Relaxed structures from a DFT study of the In vacancy at the P core of the Lomer edge dislocation in InP (F-43m)

They can include metastable forms and reference structures, such as a clean host or a free molecule. Learned potentials proposed many of the starting structures, and made any amorphous part.

The defect in the dipole's cell (In279P280, charge -3), relaxed in r2SCAN:
559
Lattice="20.6708 -20.9767 -2.0937 20.6722 20.9767 2.0832 0 0 16.707" pbc="T T T"
In 20.704 -18.753 -0.016
P 18.775 -17.152 0.01
P 22.874 -17.247 -0.005
In 21.271 -12.761 -0.002
In 25.403 -12.796 -0.005
In 17.202 -12.665 -0.008
In 13.135 -12.468 -0.011
P 27.559 -11.343 -0.006
P 19.276 -11.206 -0.004
P 23.356 -11.249 -0.004
P 11.028 -11.099 -0.004
P 15.231 -11.102 -0.004
In 8.948 -6.918 -0.002
In 13.094 -6.919 -0.004
In 17.19 -6.834 -0.004
In 21.207 -6.74 -0.005
In 25.378 -6.721 -0.006
In 29.622 -6.621 -0.007
In 33.794 -6.618 -0.008
P 11.021 -5.536 -0.003
P 6.93 -5.435 -0.002
P 15.112 -5.433 -0.003
P 19.127 -5.228 -0.004
P 23.242 -5.224 -0.005
P 27.429 -5.168 -0.006
P 35.947 -5.151 -0.009
P 31.698 -5.04 -0.007
In 9.652 -1.227 -0.003
In 12.39 -1.225 -0.002
In 1.564 -0.755 0
In 5.723 -0.845 -0.001
In 16.319 -0.844 -0.004
In 20.478 -0.763 -0.005
In 24.696 -0.727 -0.006
In 38.617 -0.659 -0.01
In 29.027 -0.617 -0.007
P 33.966 -1.987 1.884
In 33.486 2.57 1.901
In 37.356 2.277 2.002
P 20.209 -20.202 2.072
In 23.124 -15.779 2.084
In 19.016 -15.722 2.097
P 25.285 -14.305 2.083
P 21.125 -14.227 2.092
P 17.098 -14.094 2.081
In 19.295 -9.76 2.084
In 27.561 -9.787 2.081
In 11.024 -9.698 2.083
In 15.217 -9.701 2.082
In 23.373 -9.749 2.085
P 8.924 -8.325 2.086
P 13.123 -8.323 2.085
P 17.271 -8.254 2.085
P 21.313 -8.219 2.084
P 25.459 -8.247 2.082
P 29.624 -8.202 2.077
In 11.02 -4.128 2.086
In 7.055 -4.015 2.087
In 14.981 -4.016 2.086
In 18.902 -3.763 2.084
In 23.03 -3.734 2.082
In 27.308 -3.637 2.076
In 35.966 -3.567 2.062
In 31.853 -3.47 2.105
P 9.069 -2.579 2.085
P 12.971 -2.577 2.087
P 5.247 -2.281 2.086
P 16.789 -2.278 2.084
P 20.884 -2.219 2.083
P 25.056 -2.206 2.08
P 38.289 -2.2 2.058
P 29.402 -2.122 2.072
In 8.505 2.011 2.087
In 13.54 2.013 2.085
In 4.214 2.188 2.088
In 17.836 2.186 2.084
In 22.021 2.219 2.083
In 26.119 2.254 2.075
In 29.934 2.782 2.07
P 11.026 3.211 2.087
P 6.468 3.617 2.087
P 15.586 3.614 2.085
P 19.857 3.721 2.084
P 23.992 3.774 2.083
P 35.547 4.017 2.073
P 27.815 4.086 2.087
P 31.786 4.411 2.066
In 8.951 8.019 2.087
In 13.103 8.02 2.086
In 17.317 8.183 2.085
In 21.452 8.21 2.084
In 25.511 8.333 2.083
In 29.597 8.512 2.078
P 11.025 9.612 2.087
P 15.162 9.634 2.085
P 19.368 9.72 2.085
P 23.435 9.779 2.083
P 27.496 9.871 2.082
In 25.521 14.145 2.082
In 21.494 14.249 2.083
In 17.317 14.278 2.085
P 23.584 15.747 2.083
P 19.462 15.758 2.084
P 35.956 -5.161 4.146
In 29.005 -0.651 4.144
In 34.354 -0.739 4.058
In 38.637 -0.724 4.134
P 36.652 0.853 4.118
P 32.824 1.365 4.146
In 35.671 5.463 4.134
In 31.721 5.778 4.136
In 20.678 -18.765 4.162
P 22.848 -17.256 4.17
P 18.712 -17.206 4.168
In 21.268 -12.763 4.18
In 25.399 -12.798 4.172
In 17.198 -12.661 4.165
In 13.133 -12.461 4.17
P 23.353 -11.251 4.174
P 27.556 -11.345 4.169
P 19.274 -11.205 4.172
P 11.027 -11.097 4.174
P 15.229 -11.098 4.173
In 8.949 -6.919 4.175
In 13.093 -6.919 4.173
In 17.189 -6.833 4.173
In 21.205 -6.74 4.172
In 25.374 -6.722 4.169
In 29.598 -6.649 4.172
In 33.803 -6.64 4.174
P 11.021 -5.536 4.174
P 6.931 -5.435 4.175
P 15.111 -5.433 4.174
P 19.126 -5.227 4.172
P 23.24 -5.224 4.171
P 27.426 -5.168 4.165
P 31.686 -5.08 4.17
In 9.647 -1.225 4.173
In 12.388 -1.224 4.175
In 1.538 -0.76 4.168
In 5.709 -0.844 4.174
In 16.321 -0.843 4.173
In 20.484 -0.763 4.171
In 24.705 -0.731 4.165
P 7.931 0.616 4.174
P 14.107 0.618 4.173
P 3.744 0.739 4.173
P 18.292 0.739 4.172
P 22.49 0.771 4.17
P 26.71 0.833 4.167
P 30.59 1.383 4.157
In 11.025 4.81 4.175
In 6.656 5.11 4.176
In 15.392 5.109 4.173
In 19.595 5.198 4.172
In 23.72 5.237 4.171
In 27.703 5.511 4.173
P 8.924 6.447 4.175
P 13.127 6.447 4.174
P 17.437 6.668 4.173
P 21.608 6.732 4.172
P 25.602 6.903 4.174
P 29.617 7.114 4.161
P 33.803 7.131 4.167
In 11.029 11.184 4.176
In 15.161 11.195 4.174
In 19.34 11.231 4.172
In 23.414 11.229 4.171
In 27.501 11.277 4.17
P 17.258 12.731 4.169
P 25.448 12.72 4.171
P 13.093 12.776 4.173
P 21.398 12.762 4.171
In 23.798 17.216 4.171
In 19.643 17.267 4.164
P 21.819 18.756 4.166
In 36.095 -3.664 6.243
P 38.315 -2.198 6.245
In 37.26 2.224 6.214
In 29.934 2.749 6.245
In 33.479 2.733 6.224
In 29.6 8.508 6.248
P 20.21 -20.205 6.26
In 18.99 -15.755 6.26
In 23.113 -15.785 6.259
P 25.275 -14.311 6.258
P 21.103 -14.246 6.26
P 17.111 -14.081 6.261
In 19.291 -9.76 6.261
In 27.554 -9.796 6.26
In 11.023 -9.698 6.263
In 15.217 -9.698 6.262
In 23.373 -9.747 6.259
P 8.924 -8.324 6.263
P 13.121 -8.323 6.262
P 17.269 -8.252 6.262
P 21.31 -8.22 6.26
P 25.459 -8.246 6.258
P 29.62 -8.214 6.26
In 11.02 -4.128 6.263
In 7.056 -4.014 6.263
In 14.98 -4.015 6.262
In 18.902 -3.762 6.26
In 23.029 -3.734 6.259
In 27.29 -3.655 6.254
In 31.725 -3.524 6.251
P 9.069 -2.578 6.262
P 12.97 -2.576 6.263
P 5.247 -2.28 6.263
P 16.79 -2.277 6.261
P 20.885 -2.219 6.26
P 25.057 -2.205 6.257
P 29.383 -2.114 6.252
P 34.012 -2.108 6.253
In 8.495 2.009 6.263
In 13.539 2.012 6.262
In 4.196 2.183 6.262
In 17.838 2.185 6.26
In 22.023 2.216 6.259
In 26.119 2.249 6.254
P 11.022 3.209 6.262
P 6.453 3.613 6.263
P 15.587 3.612 6.261
P 19.86 3.72 6.26
P 23.995 3.771 6.26
P 27.824 4.071 6.258
P 35.575 4.071 6.253
P 31.708 4.465 6.252
In 8.947 8.016 6.264
In 13.102 8.017 6.262
In 17.319 8.18 6.261
In 21.454 8.209 6.26
In 25.511 8.334 6.262
P 11.024 9.607 6.262
P 15.163 9.631 6.26
P 19.369 9.719 6.26
P 23.435 9.78 6.261
P 27.499 9.869 6.256
In 25.523 14.144 6.26
In 21.496 14.249 6.258
In 17.331 14.263 6.255
P 23.586 15.746 6.26
P 19.464 15.761 6.254
P 22.848 -17.256 8.349
In 21.267 -12.764 8.34
In 25.396 -12.802 8.345
P 27.553 -11.351 8.346
P 23.352 -11.251 8.344
P 19.274 -11.205 8.35
In 21.206 -6.739 8.348
In 25.372 -6.726 8.347
In 29.595 -6.653 8.346
In 33.805 -6.654 8.345
P 19.127 -5.226 8.349
P 23.241 -5.223 8.348
P 27.426 -5.17 8.347
P 35.964 -5.174 8.345
P 31.694 -5.071 8.346
In 16.322 -0.843 8.35
In 20.485 -0.763 8.349
In 24.705 -0.733 8.348
In 28.998 -0.653 8.347
In 34.407 -0.656 8.346
In 38.662 -0.738 8.344
P 18.293 0.739 8.349
P 22.492 0.77 8.348
P 26.712 0.831 8.348
P 36.67 0.842 8.344
P 30.587 1.381 8.346
P 32.821 1.387 8.346
In 15.393 5.107 8.35
In 19.597 5.196 8.349
In 23.721 5.235 8.348
In 27.71 5.5 8.346
In 35.689 5.488 8.345
In 31.706 5.806 8.346
P 13.126 6.443 8.35
P 17.439 6.666 8.349
P 21.61 6.73 8.348
P 25.608 6.896 8.347
P 29.602 7.13 8.346
P 33.803 7.133 8.345
In 19.345 11.226 8.348
In 23.414 11.231 8.347
In 27.506 11.271 8.347
P 17.261 12.726 8.345
P 25.452 12.717 8.348
P 21.397 12.764 8.347
In 23.801 17.217 8.346
In 19.668 17.25 8.343
P 21.82 18.759 8.345
In 20.678 -18.765 8.358
P 18.712 -17.206 8.352
In 17.197 -12.661 8.357
In 13.133 -12.462 8.355
P 11.027 -11.097 8.352
P 15.229 -11.098 8.35
In 8.949 -6.918 8.352
In 13.093 -6.919 8.351
In 17.189 -6.833 8.351
P 11.021 -5.536 8.351
P 6.931 -5.434 8.352
P 15.111 -5.433 8.351
In 9.647 -1.224 8.351
In 12.388 -1.223 8.352
In 1.54 -0.763 8.353
In 5.708 -0.844 8.352
P 7.929 0.616 8.352
P 14.107 0.618 8.35
P 3.74 0.738 8.353
In 11.022 4.807 8.351
In 6.649 5.106 8.352
P 8.919 6.443 8.35
In 11.026 11.172 8.352
In 15.167 11.184 8.351
P 13.095 12.762 8.351
P 20.21 -20.202 10.448
In 23.124 -15.779 10.435
In 19.016 -15.722 10.423
P 25.284 -14.306 10.435
P 21.125 -14.227 10.428
P 17.098 -14.094 10.441
In 19.295 -9.76 10.438
In 23.372 -9.75 10.434
In 27.554 -9.796 10.433
In 11.025 -9.698 10.442
In 15.217 -9.701 10.441
P 8.924 -8.325 10.44
P 13.123 -8.323 10.439
P 17.27 -8.254 10.438
P 21.312 -8.219 10.436
P 25.458 -8.249 10.435
P 29.62 -8.214 10.433
In 11.02 -4.127 10.44
In 7.056 -4.014 10.44
In 14.98 -4.015 10.439
In 18.902 -3.762 10.438
In 23.029 -3.735 10.438
In 27.29 -3.655 10.44
In 36.095 -3.664 10.446
In 31.725 -3.524 10.441
P 9.069 -2.578 10.439
P 12.97 -2.576 10.44
P 5.247 -2.28 10.441
P 16.79 -2.278 10.438
P 20.886 -2.219 10.438
P 25.057 -2.205 10.438
P 38.315 -2.198 10.443
P 29.383 -2.114 10.441
P 34.012 -2.108 10.438
In 8.495 2.009 10.441
In 13.539 2.012 10.439
In 4.195 2.183 10.444
In 17.838 2.185 10.438
In 22.023 2.216 10.438
In 26.119 2.249 10.441
In 29.934 2.749 10.447
P 11.022 3.209 10.439
P 6.453 3.613 10.441
P 15.587 3.612 10.438
P 19.861 3.72 10.438
P 23.995 3.771 10.437
P 27.824 4.071 10.435
P 35.575 4.071 10.438
P 31.709 4.465 10.439
In 8.946 8.012 10.439
In 13.103 8.013 10.439
In 17.322 8.177 10.438
In 21.455 8.208 10.437
In 25.511 8.334 10.433
In 29.6 8.508 10.444
P 11.023 9.602 10.439
P 15.165 9.626 10.438
P 19.37 9.718 10.437
P 23.435 9.78 10.434
P 27.499 9.868 10.438
In 25.523 14.145 10.434
In 17.344 14.247 10.438
In 21.499 14.247 10.437
P 23.586 15.749 10.436
P 19.466 15.76 10.437
In 37.26 2.224 10.473
In 33.479 2.732 10.468
In 20.704 -18.753 12.536
P 18.776 -17.151 12.511
P 22.874 -17.247 12.525
In 21.271 -12.761 12.522
In 25.402 -12.797 12.524
In 17.202 -12.666 12.53
In 13.135 -12.468 12.536
P 27.559 -11.344 12.525
P 19.276 -11.206 12.526
P 23.356 -11.25 12.523
P 11.028 -11.099 12.529
P 15.231 -11.102 12.527
In 8.949 -6.918 12.528
In 13.093 -6.919 12.528
In 17.19 -6.834 12.527
In 21.206 -6.74 12.525
In 25.374 -6.724 12.525
In 29.598 -6.65 12.52
In 33.803 -6.64 12.517
P 11.021 -5.536 12.528
P 6.931 -5.435 12.528
P 15.112 -5.433 12.527
P 19.127 -5.227 12.526
P 23.24 -5.224 12.525
P 27.425 -5.17 12.529
P 35.956 -5.162 12.544
P 31.686 -5.08 12.522
In 9.647 -1.225 12.528
In 12.388 -1.223 12.528
In 1.538 -0.76 12.539
In 5.709 -0.844 12.531
In 16.321 -0.843 12.527
In 20.484 -0.763 12.527
In 24.706 -0.731 12.531
In 29.005 -0.651 12.55
P 7.931 0.617 12.53
P 14.107 0.618 12.527
P 3.744 0.739 12.533
P 18.292 0.739 12.526
P 22.49 0.771 12.526
P 26.71 0.833 12.529
P 30.59 1.383 12.535
P 32.824 1.365 12.546
In 11.025 4.808 12.527
In 6.655 5.108 12.528
In 15.393 5.108 12.527
In 19.596 5.197 12.526
In 23.72 5.237 12.526
In 27.703 5.511 12.52
P 8.923 6.445 12.528
P 13.127 6.444 12.528
P 17.438 6.667 12.527
P 21.608 6.732 12.525
P 25.602 6.903 12.521
P 29.617 7.114 12.531
P 33.803 7.131 12.524
In 11.026 11.172 12.526
In 15.167 11.184 12.526
In 19.344 11.226 12.527
In 23.415 11.229 12.524
In 27.502 11.277 12.524
P 17.261 12.726 12.531
P 25.448 12.72 12.523
P 13.095 12.762 12.527
P 21.398 12.763 12.526
In 23.801 17.216 12.526
In 19.668 17.25 12.532
P 21.82 18.758 12.528
In 34.355 -0.738 12.633
In 38.637 -0.724 12.555
P 36.653 0.854 12.57
In 35.671 5.463 12.556
In 31.721 5.778 12.555
P 20.25 -20.199 14.614
In 23.131 -15.775 14.613
In 19.023 -15.72 14.614
P 25.29 -14.303 14.613
P 21.132 -14.223 14.614
P 17.1 -14.096 14.615
In 19.296 -9.761 14.615
In 27.561 -9.787 14.613
In 11.024 -9.698 14.616
In 15.219 -9.702 14.615
In 23.374 -9.75 14.613
P 8.924 -8.325 14.617
P 13.123 -8.324 14.616
P 17.272 -8.255 14.615
P 21.313 -8.22 14.614
P 25.459 -8.248 14.613
P 29.625 -8.202 14.616
In 11.02 -4.128 14.616
In 7.056 -4.015 14.616
In 14.981 -4.016 14.615
In 18.902 -3.763 14.614
In 23.03 -3.734 14.614
In 27.308 -3.638 14.618
In 35.966 -3.567 14.627
In 31.853 -3.47 14.588
P 9.069 -2.579 14.616
P 12.971 -2.577 14.616
P 5.247 -2.281 14.619
P 16.789 -2.278 14.615
P 20.884 -2.22 14.615
P 25.056 -2.206 14.616
P 38.29 -2.2 14.63
P 29.402 -2.122 14.621
In 8.505 2.01 14.617
In 13.54 2.013 14.616
In 4.214 2.188 14.619
In 17.836 2.186 14.614
In 22.021 2.219 14.614
In 26.119 2.254 14.621
In 29.934 2.781 14.623
P 11.026 3.211 14.616
P 6.467 3.617 14.617
P 15.587 3.613 14.616
P 19.858 3.721 14.615
P 23.992 3.774 14.613
P 35.547 4.017 14.617
P 27.815 4.086 14.606
P 31.786 4.411 14.626
In 8.949 8.016 14.616
In 13.103 8.017 14.616
In 17.319 8.18 14.615
In 21.453 8.21 14.614
In 25.511 8.333 14.612
In 29.597 8.512 14.615
P 11.025 9.608 14.618
P 15.163 9.631 14.617
P 19.369 9.72 14.616
P 23.435 9.779 14.612
P 27.496 9.871 14.612
In 25.522 14.145 14.612
In 21.496 14.248 14.616
In 17.331 14.263 14.621
P 23.585 15.747 14.613
P 19.465 15.76 14.621
In 37.357 2.278 14.686
P 33.967 -1.986 14.806
In 33.486 2.571 14.792
P 7.941 0.618 16.706
P 14.106 0.619 16.704
P 3.766 0.743 16.707
P 18.288 0.739 16.703
P 22.48 0.772 16.702
P 26.695 0.832 16.701
P 36.693 0.92 16.697
P 32.767 1.006 16.7
P 30.566 1.421 16.7
In 11.026 4.81 16.705
In 6.66 5.111 16.706
In 15.393 5.109 16.704
In 19.594 5.198 16.703
In 23.718 5.238 16.702
In 35.68 5.448 16.699
In 27.703 5.507 16.7
In 31.705 5.776 16.699
P 8.927 6.448 16.706
P 13.127 6.447 16.705
P 17.437 6.669 16.704
P 21.607 6.733 16.702
P 25.601 6.901 16.701
P 29.61 7.119 16.7
P 33.803 7.117 16.699
In 11.029 11.184 16.704
In 15.161 11.195 16.704
In 19.34 11.231 16.704
In 23.414 11.228 16.701
In 27.501 11.276 16.7
P 17.258 12.731 16.708
P 25.448 12.72 16.701
P 13.093 12.776 16.706
P 21.398 12.762 16.703
In 23.798 17.217 16.702
In 19.644 17.267 16.71
P 21.818 18.756 16.707
